Simulation summary

| compound | space group | case | method | remark | result |
|---|---|---|---|---|---|
| atomic N adsorbed on Ru(0001) precovered with 1.3 dmbd per nm² | - | 1.59 nm² cell, dmbd: 2,3-dimethylbutadiene | r2SCAN+rVV10//rev-vdW-DF2 | the same calculation in rev-vdW-DF2 missed its lab check on clean surfaces | formation energy with NH$_{3}$(g) and H$_{2}$(g) as reference states -0.42 eV |
| Si–N bond cleavage in the silicon nitride cluster model Si(NH$_{2}$)(OH)$_{2}$-NHSiH$_{3}$ by HF with H$_{3}$PO$_{4}$ in aqueous solution | - | extra explicit H2O: 3, etchant: 1 mol/L, preassociated, mechanism: associative | PBE0-D3(BJ)/SMD//B3LYP-D4 | this method missed its lab check; probably overstates the barrier, as another protonated group would leave first; ωB97M-V's Si-N barriers are far below those from measured etch rates | free energy of activation ΔG$_{act}$ (25 °C, max. rise from reactants or any prior minimum) 54.5 kJ/mol; log10 of the pseudo-first-order Eyring rate constant per bond in s⁻¹ at 25 °C and 1 mol/L preassociated etchant 3.2 |
| clean Ti(0001) | - | ordered monolayer of the amine C18H39N (R-NH2 → RNH2*, R = octadecyl), 4.49 × 10¹⁴ molecules/cm², 1 per cell | optB88-vdW on rev-vdW-DF2 geometries | not checked against measurements; r2SCAN+rVV10's magnetism here may be an artefact; without spin, though the layer may be magnetic | SAM formation energy per molecule vs the unfunctionalized surface and gas-phase precursor (negative if exothermic) -3.19 eV |
| 4H-CSi | - | Sc$_\text{C}$ center, 4H polytype, Sc on the hexagonal C site and relaxed off it, resembling an interstitial next to a vacancy, q = +3, 2 unpaired electrons, carrier scattering excluded, 1e20 defects/cm³, averaged over directions | HSE06 (partly with r2SCAN force constants) + T-matrix and Boltzmann transport | the same calculation in r2SCAN missed its lab check on dopants that give free carriers; the defect's scattering is probably a little low; leaves out scattering by the defect's spin or reorientation; from a small supercell, whose images affect the defect strongly | lattice thermal conductivity at 300 K with a boundary scattering length of 20 nm 20.8 W/(m K); lattice thermal conductivity at 300 K with a boundary scattering length of 100 nm 37.9 W/(m K); lattice thermal conductivity at 300 K with a boundary scattering length of 1000 nm 62.1 W/(m K) |
| non-crystalline Ta$_{2}$O$_{5}$ carrying 4.7 OH per nm² of surface | - | surface Ta atom (bonded to 6 O; 3.8 Å below the adsorbate-free surface's top heavy atom) beside intact adsorbed pyridine, adsorption density 0.79 nm⁻² | PBEsol ΔSCF on r2SCAN+rVV10 geometries | its lab check passed, but had no case like this; one small patch, and a learned potential made the glass; the surface is metastable, as it has a lower form; its calibration, in a metal, may not carry over; less sure for a transition metal in a compound | Ta 4f7/2 BE (vs. E$_{vac}$ of the adsorbate-free surface, one-point calibration to experiment) 30.45 eV |
| GaAlSb2 | P-4m2 | interstitial Mo, an ordered alloy | HSE06 | a lower state may be missing; this method missed its lab check | lowest stable defect charge state 0.00 e |
| bare CaO(100) | - | ligand transfer O* + Hhfac → O-H* + hfac*, which hands hfac to a top Ca atom (originally bonded to 5 O), 1.37 nm² cell | RPBE//r2SCAN+rVV10 | not checked against measurements | E(product) − E(separated reactants) -1.40 eV |
| MoCl$_{4}$* → MoCl$_{3}$* + Cl* on I-precovered, Si-terminated Mo$_{3}$Si(110) (5.9 I/nm²) | - | lateral cell area: 1.35 nm² | rev-vdW-DF2 | this method missed its lab check on clean surfaces' barriers; it binds differently on the clean surface | transition-state destabilisation relative to the clean surface, both energies referenced to the gas (positive = less stable) 3.66 eV |